Crystal, Case, Method, Remark, Core-level Y 3d5/2 binding-energy shift (relative to the substrate's own line) [eV]
hydroxylated cubic bixbyite Y₂O₃(111) (3.1 bridging OH/nm²), surface Y atom (bonded to 6 O; 1.6 Å below the surface's top heavy atom; one of 13 alike), PBEsol ΔSCF on r2SCAN+rVV10 geometries, "its lab check passed, but had no case like this; less sure for a transition metal in a compound", 0.37